DFT results

CCSD(T)//ωB97X-D3(BJ) run on gas-phase dissociative ionization e⁻ + Si(OH)2(OEt) → Si(OH)(OEt) + OH⁺ + 2 e⁻ (remark: not checked against measurements) finished: thermodynamic threshold (T = 0 K) = 16.30 eV
r2SCAN-D4//ωB97X-D3(BJ) run on the gas-phase dissociative electron attachment e⁻ + Fe(C2Me2)(CO)3 → Fe(CO)3⁻ + MeC≡CMe, C2Me2: 2-butyne (remark: not checked against measurements; the double hybrid and the other functionals disagree; a ground state's spin is unsure) finished: thermodynamic threshold (T = 0 K) = 0.20 eV
PBE0-D3(BJ)//ωB97X-D3(BJ) run on Rh(CO)3⁻ + Br dissociation channel of electron attachment to an isolated RhBr(CO)3 molecule (remark: not checked against measurements) finished: thermodynamic threshold (T = 0 K) = 0.87 eV
ωB97M-V//ωB97X-D3(BJ) run on gas-phase electron–OsO2 collision process yielding the OsO⁺ fragment ion, a neutral O atom and 2 free electrons (remark: not checked against measurements; a ground state's spin is unsure) finished: thermodynamic threshold (T = 0 K) = 15.24 eV
PBE0-D3(BJ)//ωB97X-D3(BJ) run on gas-phase dissociative ionization e⁻ + Sn(CH2SiMe3)Cl3 → Sn(CH2SiMe3)Cl2 + Cl⁺ + 2 e⁻ (remark: not checked against measurements) finished: thermodynamic threshold (T = 0 K) = 16.67 eV
ωB97M-V//ωB97X-D3(BJ) run on gas-phase dissociative ionization e⁻ + HfCl3(NEtMe) → HfCl2(NEtMe) + Cl⁺ + 2 e⁻ (remark: not checked against measurements) finished: thermodynamic threshold (T = 0 K) = 18.34 eV
r2SCAN-D4//ωB97X-D3(BJ) run on gas-phase DEA channel (LiBr)2 + e⁻ → LiBr⁻ + LiBr (remark: not checked against measurements) finished: thermodynamic threshold (T = 0 K) = 1.33 eV
r2SCAN-D4//ωB97X-D3(BJ) run on reaction SiF2(NiPr2)(g) + e⁻ → SiF2⁻(g) + NiPr2(g) (remark: not checked against measurements) finished: thermodynamic threshold (T = 0 K) = 1.61 eV
ωB97M-V//ωB97X-D3(BJ) run on gas-phase ion-pair formation e⁻ + GeMe3(OSiMe3) → GeMe3⁺ + OSiMe3⁻ + e⁻ (remark: not checked against measurements) finished: thermodynamic threshold (T = 0 K) = 8.12 eV
r2SCAN-D4//ωB97X-D3(BJ) run on gas-phase DEA reaction SeOF4 + e⁻ → SeF4 + O⁻ (remark: not checked against measurements) finished: thermodynamic threshold (T = 0 K) = 0.50 eV
CCSD(T)//ωB97X-D3(BJ) run on electron-induced loss of a singly charged hydrogen cation from gas-phase SiH2(NH2) leaving neutral SiH(NH2) and 2 free electrons (remark: not checked against measurements) finished: thermodynamic threshold (T = 0 K) = 15.75 eV
B2GP-PLYP-D3(BJ)//ωB97X-D3(BJ) run on the gas-phase ion-pair formation e⁻ + SbCl2(NCO) → SbCl2⁺ + NCO⁻ + e⁻ (remark: not checked against measurements) finished: thermodynamic threshold (T = 0 K) = 8.15 eV
ωB97M-V//ωB97X-D3(BJ) run on gas-phase dissociative ionization e⁻ + APTES → CH3CH2OSi(OCH2CH3)CH2CH2CH2NH2⁺ (rearranged) + OEt + 2 e⁻, parent molecule: (3-aminopropyl)triethoxysilane (remark: not checked against measurements; a structure keeps a stray imaginary mode) finished: thermodynamic threshold (T = 0 K) = 8.77 eV
ωB97M-V//ωB97X-D3(BJ) run on gas-phase dissociative ionization e⁻ + ScMe2(OH) → ScMe2⁺ + OH + 2 e⁻ (remark: not checked against measurements) finished: thermodynamic threshold (T = 0 K) = 11.52 eV
r2SCAN-D4//ωB97X-D3(BJ) run on gas-phase dissociative electron attachment e⁻ + ZrCl4(OMe2) → ZrCl3(OMe2)⁻ + Cl (remark: not checked against measurements; a ground state's spin is unsure) finished: thermodynamic threshold (T = 0 K) = 4.03 eV
PBE0-D3(BJ)//ωB97X-D3(BJ) run on gas-phase ion-pair formation e⁻ + ZrF4(PMe3) → ZrF4⁻ + PMe3⁺ + e⁻ (remark: not checked against measurements) finished: thermodynamic threshold (T = 0 K) = 7.90 eV